First-principles data

Y2C3 in I-43d, dilute Zr solute on Y's site; r2SCAN; heat of solution at saturation 1.06 eV; change of volume -5.8 Å³ per solute atom
RuO2 in P42/mnm, dilute Sb solute; r2SCAN (remark: it replaces Ru); heat of solution at saturation -0.18 eV; change of volume 4.8 Å³ per solute atom
ScSbSe in P4/nmm, isolated Ge solute atom; r2SCAN (remark: it replaces Se); heat of solution at saturation 0.25 eV; change of volume 0.7 Å³ per solute atom
BaIn4 in I4/mmm, dilute Mo solute; r2SCAN (remark: it replaces In); heat of solution at saturation 2.18 eV; change of volume -11.3 Å³ per solute atom; solute moment 2.3 μB
AlB2-type ScB2, isolated Al solute atom; r2SCAN (remark: it replaces Sc); heat of solution at saturation 0.58 eV; change of volume -5.0 Å³ per solute atom
stannite SnHgCu2Te4, isolated Al solute atom; r2SCAN+rVV10 (remark: it replaces Sn); heat of solution at saturation 0.00 eV; change of volume -14.8 Å³ per solute atom
ScRh3Si7 in R-3c, dilute Sb solute; r2SCAN (remark: it replaces Sc); heat of solution at saturation 2.04 eV; change of volume 5.9 Å³ per solute atom
SrPtGe in P213, dilute Ru solute; r2SCAN (remark: it replaces Pt); heat of solution at saturation 0.71 eV; change of volume 0.5 Å³ per solute atom
hexagonal V5Si3, dilute boron replacing silicon (B_Si); r2SCAN; heat of solution at saturation 1.91 eV; change of volume -6.6 Å³ per solute atom
RuZrBa2O6 in Fm-3m, isolated Cr solute atom; r2SCAN (remark: it replaces Ru); heat of solution at saturation 0.18 eV; change of volume -2.1 Å³ per solute atom; solute moment -2.4 μB
tetragonal YSi2, isolated P solute atom; r2SCAN (remark: it replaces Si); heat of solution at saturation 1.57 eV; change of volume 0.5 Å³ per solute atom; strongest binding with a neighbouring vacancy 0.31 eV
orthorhombic Ni2Si, isolated Ru solute atom; r2SCAN (remark: it replaces Ni); heat of solution at saturation 0.11 eV; change of volume 4.1 Å³ per solute atom